6-atom W nucleus on a Ru(0001) substrate, most stable flat-lying geometry | r2SCAN+rVV10 (remark: the program warned about an electronic state) | minimum W–W distance within the cluster: 2.49 angstrom | d_min(Ru_surf): 2.40 angstrom | net Bader charge of the cluster: 1.76 e | net spin magnetisation of the cluster by Hirshfeld partitioning: 1.0 μB | cluster–substrate binding energy excluding the relaxation of the detached cluster (positive = bound): 24.94 eV
W_4 cluster on fluorinated α-Al2O3(0001) (15.3 bridging F/nm²), most stable flat-lying geometry | r2SCAN+rVV10 (remark: the flat form isn't level) | minimum W–W distance within the cluster: 2.25 angstrom | d_min(F_surf): 2.67 angstrom | net Bader charge of the cluster: 0.10 e | net spin magnetisation of the cluster by Hirshfeld partitioning: 0.0 μB | cluster–substrate binding energy excluding the relaxation of the detached cluster (positive = bound): 0.50 eV
a 3-atom W cluster on bare tetragonal W2N(001), of the β-Mo2N type, lowest flat-lying form | DFT-PBEsol (remark: the surface is metastable, as it has a lower form) | minimum W–W distance within the cluster: 2.56 angstrom | d_min(N_surf): 1.97 angstrom | net Bader charge of the cluster: 0.05 e | net spin magnetisation of the cluster by Hirshfeld partitioning: 0.5 μB | cluster–substrate binding energy excluding the relaxation of the detached cluster (positive = bound): 14.79 eV
6-atom W cluster on CH3-terminated Si(111), with one CH3 per top-layer Si atom, energetically preferred 3D or upright adsorption geometry | r2SCAN+rVV10 | minimum W–W distance within the cluster: 2.40 angstrom | d_min(H_surf): 2.10 angstrom | net Bader charge of the cluster: 0.43 e | net spin magnetisation of the cluster by Hirshfeld partitioning: 1.5 μB | cluster–substrate binding energy excluding the relaxation of the detached cluster (positive = bound): 1.72 eV
a 4-atom W cluster on bare TiN(100), lowest flat-lying form | r2SCAN+rVV10 | minimum W–W distance within the cluster: 2.45 angstrom | d_min(N_surf): 1.97 angstrom | net Bader charge of the cluster: 0.26 e | net spin magnetisation of the cluster by Hirshfeld partitioning: 3.0 μB | cluster–substrate binding energy excluding the relaxation of the detached cluster (positive = bound): 10.71 eV
a 4-atom W cluster on Mo(110), lowest flat-lying form | r2SCAN+rVV10 | minimum W–W distance within the cluster: 2.55 angstrom | d_min(Mo_surf): 2.51 angstrom | net Bader charge of the cluster: -0.49 e | net spin magnetisation of the cluster by Hirshfeld partitioning: 0.0 μB | cluster–substrate binding energy excluding the relaxation of the detached cluster (positive = bound): 16.87 eV
adsorbed W3 cluster on the basal plane of monolayer 1T-SnS2, lowest-energy configuration found, surface reaction allowed | r2SCAN+rVV10 (remark: it reacts with the surface, and a lower structure may well be missing) | minimum W–W distance within the cluster: 2.64 angstrom | d_min(S_surf): 2.25 angstrom | net Bader charge of the cluster: 3.84 e | net spin magnetisation of the cluster by Hirshfeld partitioning: 0.0 μB | cluster–substrate binding energy excluding the relaxation of the detached cluster (positive = bound): 15.83 eV
3-atom W nucleus on an Ir(111) substrate, most stable flat-lying geometry | r2SCAN+rVV10 | minimum W–W distance within the cluster: 2.50 angstrom | d_min(Ir_surf): 2.50 angstrom | net Bader charge of the cluster: 1.74 e | net spin magnetisation of the cluster by Hirshfeld partitioning: 0.0 μB | cluster–substrate binding energy excluding the relaxation of the detached cluster (positive = bound): 13.91 eV
cluster of 5 tungsten atoms on the (101) face of α-cristobalite SiO2 bearing 4.9 NH2 groups per square nanometer, energetically preferred 3D or upright adsorption geometry | r2SCAN+rVV10 (remark: may include a change of the surface itself; the surface is metastable, as it has a lower form) | minimum W–W distance within the cluster: 2.33 angstrom | d_min(N_surf): 2.22 angstrom | net Bader charge of the cluster: 0.10 e | net spin magnetisation of the cluster by Hirshfeld partitioning: 1.7 μB | cluster–substrate binding energy excluding the relaxation of the detached cluster (positive = bound): 3.63 eV
a 6-atom W cluster on bare α-MoO3(010), lowest heaped or upright form | r2SCAN+rVV10 (remark: an atom lies within the surface) | minimum W–W distance within the cluster: 2.40 angstrom | d_min(O_surf): 1.84 angstrom | net Bader charge of the cluster: 6.80 e | net spin magnetisation of the cluster by Hirshfeld partitioning: 0.2 μB | cluster–substrate binding energy excluding the relaxation of the detached cluster (positive = bound): 21.28 eV
2-atom W cluster on chlorinated monoclinic HfO2(-111), with 2.3 terminal Cl and 6.9 bridging Cl per nm², lowest-energy configuration found, surface reaction allowed | r2SCAN+rVV10 (remark: may include a change of the surface itself; it reacts with the surface, and a lower structure may well be missing) | minimum W–W distance within the cluster: 2.35 angstrom | d_min(O_surf): 2.18 angstrom | net Bader charge of the cluster: 1.58 e | net spin magnetisation of the cluster by Hirshfeld partitioning: 0.7 μB | cluster–substrate binding energy excluding the relaxation of the detached cluster (positive = bound): 4.69 eV
a 6-atom W cluster on β-Si3N4(10-10) with 4.5 NH2 and 4.5 NH per nm², lowest heaped or upright form | r2SCAN+rVV10 | minimum W–W distance within the cluster: 2.34 angstrom | d_min(N_surf): 2.26 angstrom | net Bader charge of the cluster: 0.20 e | net spin magnetisation of the cluster by Hirshfeld partitioning: 0.0 μB | cluster–substrate binding energy excluding the relaxation of the detached cluster (positive = bound): 5.55 eV